Computed values

As2CdSr2 (space group Cmc21) / mBJ / calculated offset of the smallest direct gap above Eg from the modified Becke–Johnson (mBJ) potential: 0.00 eV
zinc-blende boron nitride / mBJ / calculated offset of the smallest direct gap above Eg from the modified Becke–Johnson (mBJ) potential: 4.61 eV